Sc₃Zn₄Al₂ in C2/m, (110) facet, t_film = 7.7 Å
functional: HSE06
density of states within about 0.2 eV of the Fermi level: 0.560 states/eV per atom

MgSc₂Hf in R-3m, (10-10) facet, t_film = 4.6 Å
functional: HSE12
density of states within about 0.2 eV of the Fermi level: 0.899 states/eV per atom

RuGeSi in P4/nmm, (001) facet, t_film = 10.7 Å
functional: r2SCAN-L
remark: doubtful
density of states within about 0.2 eV of the Fermi level: 0.335 states/eV per atom

Hf₆PtSe₂ in P-62m, (10-10) facet, t_film = 12.8 Å
functional: r²SCAN
density of states within about 0.2 eV of the Fermi level: 0.708 states/eV per atom

Pt7Sn3 in C2/m, (100) surface, 22.8 Å film
functional: HSE06
density of states within about 0.2 eV of the Fermi level: 0.211 states/eV per atom

Nb₂Ru in P-3m1, (11-20) facet, t_film = 9.0 Å
functional: MS-PBEl
density of states within about 0.2 eV of the Fermi level: 0.837 states/eV per atom

Zr₄NiGa in P4/mcc, (101) facet, t_film = 6.1 Å
functional: r²SCAN
density of states within about 0.2 eV of the Fermi level: 1.147 states/eV per atom

ZrTiNb₂N₄ in P3m1, (11-20) facet, t_film = 6.0 Å
functional: r2SCAN+D3(BJ)-ATM
density of states within about 0.2 eV of the Fermi level: 0.587 states/eV per atom

Mn₂ZnGa in Fm-3m
functional: HSE06
density of states within about 0.2 eV of the Fermi level: 0.298 states/eV per atom
spin polarisation near the Fermi level: -39.21 %
largest spin moment on one atom: 4.060 μB

Ti₄CoGe₃ in I4/mcm, (101) facet, t_film = 11.0 Å
functional: r²SCAN
density of states within about 0.2 eV of the Fermi level: 0.876 states/eV per atom

Zr₄AgZn in P4/mmm, (110) facet, t_film = 9.2 Å
functional: LDA
density of states within about 0.2 eV of the Fermi level: 1.274 states/eV per atom

Ta₂W₂MoS₁₀ in Cm, nanosheet, 2 monolayers
functional: r2SCAN+SOC
density of states within about 0.2 eV of the Fermi level: 0.215 states/eV per atom